DFT results

the reaction CH3CH2I* → CH2CH2I* + H* on Rh(111) precovered with 1.9 (MeCp) per nm², 1.57 nm² cell by r2SCAN+rVV10//rev-vdW-DF2 (remark: the same calculation in rev-vdW-DF2 missed its lab check on clean surfaces' barriers; any barrier to entering the layer is left out; only an estimate, as no saddle converged; the slab's lower magnetic state isn't used; a reactant or product has no intact minimum; further bonds break past the saddle) -> energy of the transition state relative to the gas-phase reactant -0.46 eV
shorted TiC/PbZr0.5Ti0.5O3/TiC ferroelectric capacitor (tetragonal P4mm film, all layers (001)-oriented), 16 cation planes thick, ending in (Zr,Ti)O2 below and PbO above, ordered alloy, rock-salt TiC strained to fit the film, abrupt single-domain model, polarized toward the top interface, planes counted from the interface that the polarization points away from by r2SCAN+rVV10 (remark: not checked against measurements; the electrode is strained by up to 7.7%) -> mean cation Bader charge in cation plane 1 2.40 e, mean cation Bader charge in cation plane 2 1.40 e, mean cation Bader charge in cation plane 3 2.46 e, mean cation Bader charge in cation plane 4 1.40 e, mean cation Bader charge in cation plane 5 2.46 e, mean cation Bader charge in cation plane 6 1.40 e
hydroxylated α-Al2O3(0001) (15.3 bridging OH/nm²), O atom (in C4H10AlO4; bonded to C and Al; accepting an H bond from O) of the adsorbed product of the step O-AlMe(OiPr)* + O3 → O-Al(OiPr)(OOOMe)* (earlier: AlMe2(OiPr) monomer binds at O-H and loses Me as CH4), surface coverage 0.73 nm⁻² by r2SCAN on r2SCAN+rVV10 geometries (remark: the product may have lower forms) -> Bader charge of O (ground state) -1.36 e, Bader charge of O (with the core hole, counting its charge) -0.77 e, adsorbate's gain of Bader electrons with the core hole (which overstates the charge transfer) 0.12
the transition state for diffusion of H into the Mo(111) surface, the most weakly bound atom of an adsorbed layer of 15.5 H atoms/nm² (8 per cell), with the others left on the surface, between its most stable site up to 2.15 Å deep and that 2.15 to 4.3 Å deep by rev-vdW-DF2 (remark: the saddle leads to a state with another adatom moved) -> height of H above the clean surface's top atoms -2.39 Å, distance from H to the nearest Mo 1.76 Å, distance from H to the nearest other H of the layer 3.15 Å, Bader charge of H -0.47 e
a-In–Ga–Zn–O with cation ratio In:Ga:Zn = 1:1:2, O atom (bonded to 1 In, 1 Ga and 1 Zn; 3.41 Å from the defect) at interstitial H (charge -1; as H on metal; nearest metals Zn at 1.6 Å, Ga at 1.7 Å, Ga at 3.5 Å, In at 3.5 Å and In at 3.6 Å) by r2SCAN (remark: not checked against measurements; a learned potential made the glass; usually not the lowest form at this charge; without the cell's charged background, about 0.2 eV higher per unit of positive charge; with the core hole its sign may differ) -> initial-state O 1s binding-energy shift (relative to its element's mean in the defect-free film) -0.14 eV, initial-state O 1s binding-energy shift (relative to the same atom without the defect) -0.38 eV
reaction Ru(chd)(CO)3* → Ru(cyclo[CH2CHCHCHCHCH])(CO)3* + H* on Ru/Si-terminated CsCl-type RuSi(110), chd: 1,3-cyclohexadiene by optB88-vdW//rev-vdW-DF2 (remark: the same calculation in rev-vdW-DF2 missed its lab check; the barrier may be too low, as DFT didn't follow the whole path; the barrier may be far too high, as the path may not begin at the reactant's lowest pose) -> activation barrier from the adsorbed reactant 2.03 eV
AlN(10-10) (clean surface), Si atom (bonded to H and 3 Cl, and to N of the surface) of intact adsorbed SiHCl3, surface coverage 1.08 nm⁻² by PBEsol ΔSCF on r2SCAN+rVV10 geometries (remark: its lab check passed, but had no case like this; partly dissociated, with a bond stretched by over 18%; at best metastable, as a reacted form is lower) -> core-level Si 2p3/2 binding energy (from the vacuum level of the adsorbate-free surface, calibrated to one measured line) 107.78 eV
the reaction SiH(CH3)3* → SiH(CH3)2* + CH3* on Ir(111) precovered with 3.1 acac per nm², 1.61 nm² cell, acac: acetylacetonate by rev-vdW-DF2 (remark: the layer has a lower arrangement that the search missed; the layer rearranges into a lower form than its reference; the search may have missed a lower arrangement of the layer; the barrier may be too low, as DFT didn't follow the whole path) -> C-Si distance in the transition state (breaking bond) 2.80 Å, magnitude of the transition state's imaginary frequency (rigid slab) 381 cm-1, net Bader charge on the adsorbate in the transition state -0.02 e, zero-point correction to the forward barrier -0.05 eV